Simulation summary

trigonal MgZn$_2$SSe$_2$(11-20) slab [P3m1, trigonal], 6.0 Å thin film by AM05 => E$_{vac}$ − E$_{VBM}$ 5.65 eV
NpP [Pm-3m] by MACE-MPA-0 (machine-learned potential) => bulk elastic modulus 126 GPa
tetragonal MgAgCu(001) slab [P4/nmm, tetragonal], 10.0 Å thin film by DFT-LDA (remark: doubtful: it includes the strain energy of another functional's geometry) => surface energy per unit area 1.31 J m⁻²
tetragonal La$_6$SnBi [P4/mmm, tetragonal], neutral La vacancy ($\mathrm{V_{La}}$) (next to 4 Bi and 8 La), 32-atom host supercell by r2SCAN meta-GGA => average DOS within approximately ±0.4 eV of the Fermi level 1.213 states/eV per atom
alpha-iron disilicide(101) slab, 11.9 Å thin film by MACE-MPA-0 (machine-learned potential) => surface energy per unit area 1.65 J m⁻²
Y5Ni2Te [Fmmm], Br substituting for Te, 1 in 4 by HSE06 hybrid DFT => average DOS within approximately ±0.4 eV of the Fermi level 0.685 states/eV per atom
PdCu2Au2 [C2/m] by DFT (PBEsol) => average volume per atom 14.5 Å3/atom
Pd9Al2Bi [P4/mmm], neutral Pd-on-Al antisite, 48-atom cell, from the pure elements by r2SCAN meta-GGA => defect formation energy 2.48 eV
monoclinic Cu$_2$NiSiO$_5$ [C2/m, monoclinic] by HSEsol => calculated largest energy gap near the Fermi level 2.905 eV, calculated energy of the lowest unoccupied state relative to the highest occupied state 2.905 eV, largest local spin magnetic moment μ$_{spin}$ 1.744 μB
β-lutetium borate by r2SCAN meta-GGA => direction-averaged optical dielectric constant 3.263, directionally averaged long-wavelength refractive index 1.806, extraordinary minus ordinary refractive index -0.080
tetragonal ordered Mg$_{0.5}$Zn$_{0.5}$Te(110) slab [I-42d, tetragonal], 20.0 Å thin film by PBEsol+D3(BJ) (remark: doubtful: it includes the strain energy of another functional's geometry) => surface energy per unit area 0.61 J m⁻²
ordered HgS0.2Se0.2Te0.6 [Cm], neutral vacant mercury site (VHg) (next to 4 Te), 30-atom cell, from the pure elements by vdW-DF-C09 (remark: doubtful: it includes the strain energy of another functional's geometry) => defect formation energy 1.27 eV